VSSe in P-6m2, spins ferromagnetic by PBE+D3(BJ) → magnetic moment 0.3 μ_B/atom
MnAu2 in I4/mmm, no. 139 by AM05 → magnetic moment 1.3 μ_B/atom [observed: saturation moment per atom 1.16 μB (in a saturating field, field-induced ferromagnetic state, above 20 kOe)]